DFT results

crystal & space group & case & theory & result \\
\hline
TiWMoO$_8$ & P2$_1$ & gap: HSE06, wavelength: 589, thickness: 500 & an independent-particle absorption spectrum (r²SCAN+rVV10, shifted to HSE06's gap) & theoretical absorption onset relative to the band gap 0.35 eV; refractive index at 589 nm 2.55; optical birefringence at 589 nm 0.214 \\
GaAsHI & P3m1 & - & an independent-particle absorption spectrum (r²SCAN, shifted to HSE06's gap) & theoretical absorption onset relative to the band gap 0.04 eV; optical birefringence at 589 nm 0.170; refractive index at 589 nm 2.67 \\
Zn$_2$BeO$_3$ & Imm2 & - & an independent-particle absorption spectrum (r²SCAN, shifted to HSE06's gap) & theoretical absorption onset relative to the band gap 0.06 eV; optical birefringence at 589 nm 0.026; refractive index at 589 nm 1.89 \\